According to HSE06, the (10-10) surface of CoAl3 (P-3m1) (14.6 Å film) has a net magnetization of 0.3 μB/atom.

At the r2SCAN level, the (100) surface of ScZr2Zn5 (I4/mmm, #139) (film 8.9 angstroms in thickness) shows a mean NN distance of 2.708 Å, a distance between the top and bottom atomic planes of the slab of 7.078 Å and a minimum atomic pair distance r_min of 2.643 Å.

At the PBEsol level, the (100) surface of La2Ni3Si2 (C2/m, #12) (film 9.5 angstroms in thickness) shows a workfunction of 2.5 eV.

At the rMS-RPBEl level, Ir3Co (P-6m2, #187) shows a density of states within about 0.4 eV of the Fermi energy of 1.074 states/eV per atom, a spin polarization near the Fermi level of 0.78 % and a largest single-site spin moment (m_max) of 1.931 μ_B.